DFT results

When a Ca dopant on a Ga site neighboring a F dopant on a N site ($\mathrm{Ca_{Ga}}$–$\mathrm{F_{N}}$) in wurtzite GaN (charge +1, atom: N with 3 Ga at 1.89 to 1.90 Å and 1 Ca at 2.21 Å, 2.2 Å from the defect) is calculated with r²SCAN, the ground-state Bader charge of N is -1.67 e and the N Bader charge variation ΔQ with respect to the perfect lattice is -0.06 e.